pristine Cu(111), reaction [C6H5O]* + HfCl4 → Cl* + [C6H5O]HfCl3 at a full inhibitor layer of phenol (bound by phenol → C6H5O* + ½ H2; 4.7 per nm²), 1.48 nm² cell, gas at 10 Pa
functional: transition-state theory on rev-vdW-DF2//r2SCAN+rVV10
remark: not checked against measurements; a lower path may exist; from a constrained structure, not a true saddle; the top may be a constrained point on the way into the layer; with estimated vibrations
log10 of the net turnover frequency in s⁻¹ at 150 °C, neglecting competing reactions: -9.6
log10 of the net turnover frequency in s⁻¹ at 250 °C, neglecting competing reactions: -7.7
log10 of the net turnover frequency in s⁻¹ at 350 °C, neglecting competing reactions: -6.3

bare TiN(100) slab, reaction ZrCp(NMe2)3 → C11H22N3Zr* + H* (by C-H scission, with the H going to the surface's N; ZrCp(NMe2)3 = (cyclopentadienyl)tris(dimethylamido)zirconium), 1.16 nm² cell
functional: r2SCAN+rVV10
remark: not checked against measurements
reaction energy from the separated reactants to the adsorbed products, with the surface annealed: -1.41 eV

amorphous HfO2 with 6.7 OH per nm², reaction O-H* + Hf(OiPr)4 → O-Hf(OiPr)3* + iPrOH (Hf(OiPr)4 = tetraisopropoxohafnium) at a full inhibitor layer of (dimethylamino)trimethylsilane (bound by SiMe3(NMe2) + H* → SiC3H9* + C2H7N; 2.5 per nm²), 1.19 nm² cell, gas at 10 Pa
functional: transition-state theory on r2SCAN+rVV10
remark: not checked against measurements; a surface atom is drawn up, over an unknown barrier; crowded by its periodic images; from a constrained structure, not a true saddle; one patch of a glass that a learned potential made; the top may be a constrained point on the way into the layer; with estimated vibrations
log10 of the net turnover frequency in s⁻¹ at 150 °C, neglecting competing reactions: -7.8
log10 of the net turnover frequency in s⁻¹ at 250 °C, neglecting competing reactions: -7.1
log10 of the net turnover frequency in s⁻¹ at 350 °C, neglecting competing reactions: -6.7

wurtzite-structure (B4) CoO(0001) with 5.7 bridging OH per nm², standing in for the native oxide of cobalt, reaction Ru(tmm)(CO)3 → Ru(tmm)(CO)2* + CO (Ru(tmm)(CO)3 = tricarbonyl(trimethylenemethane)ruthenium) at a full inhibitor layer of butanethiol (bound by BuSH + OH* → C4H9S* + H2O; 5.7 per nm²), less one molecule per cell,, 1.40 nm² cell, gas at 10 Pa
functional: transition-state theory on optB88-vdW//r2SCAN+rVV10
remark: not checked against measurements; a higher saddle may lie on the way; other bonds change too; this method nearly closes the oxide's gap; with estimated vibrations
log10 of the net turnover frequency in s⁻¹ at 150 °C, neglecting competing reactions: -33.0
log10 of the net turnover frequency in s⁻¹ at 250 °C, neglecting competing reactions: -26.8
log10 of the net turnover frequency in s⁻¹ at 350 °C, neglecting competing reactions: -22.6